DFT results

Compound, Space group, Case, Functional, Remark, Formation enthalpy [eV]
Bi₃SbTe₆, -, "neutral Bi vacancy defect (site 1 of 3) in a sheet, 20-atom cell, from the pure elements", LDA, doubtful: it includes the strain energy of another functional's geometry, 2.22
rhombohedral InAlO₃, "R32, rhombohedral", "neutral Al antisite on the In site, 40-atom cell, from the pure elements", PET-OMAD-S (machine-learned potential), -, -3.42
trigonal ordered W₀.₅Mo₀.₅SeTe, "P3m1, trigonal", "neutral Te antisite on the Se site (next to 3 Mo), 24-atom cell, from the pure elements", PBE+D3(BJ), -, 0.63
rhombohedral ordered Mg₀.₂Zn₀.₈O, "R3m, rhombohedral", "neutral O vacancy defect (site 4 of 5), 30-atom cell, from the pure elements", optB88-vdW, doubtful: it includes the strain energy of another functional's geometry, 4.19
monoclinic titanium trialuminide, "C2/m, monoclinic", "neutral Al vacancy defect (next to 12 Al), 24-atom cell, Ti-rich", r2SCAN, -, 0.71
zinc-blende indium antimonide, "F4̄3m, cubic", "neutral In vacancy defect, 32-atom cell, In-rich", r2SCAN, -, 2.96
tetragonal Ag₆InSn, "P4/mmm, tetragonal", "neutral Ag vacancy defect (next to 8 Ag and 4 Sn), 32-atom cell, from the pure elements", PBE, doubtful: it includes the strain energy of another functional's geometry, 0.26
orthorhombic Pb₂TiSnO₆, "Amm2, orthorhombic", "neutral Sn antisite on the Pb site, 30-atom cell, from the pure elements", r2SCAN, doubtful: it includes the strain energy of another functional's geometry, 0.38
orthorhombic BeCo₂O₃, "Imm2, orthorhombic", "neutral Co vacancy defect, 30-atom cell, from the pure elements", PBE, doubtful, 0.56
triclinic Si₃GeSn₂, "P1, triclinic", "neutral Sn antisite on the Si site (site 4 of 6), 24-atom cell, from the pure elements", LDA, doubtful: it includes the strain energy of another functional's geometry, -0.14
ringwoodite (magnesium orthosilicate), -, "neutral Mg vacancy defect, 56-atom cell, from the pure elements", MACE-MPA-0+D3(BJ) (machine-learned potential), -, 6.84
monoclinic ordered Ge₀.₂₅Si₀.₇₅O₂, "C2, monoclinic", "neutral interstitial F, 24-atom cell, from the pure elements", PBEsol+D3(BJ), doubtful: it includes the strain energy of another functional's geometry, 0.46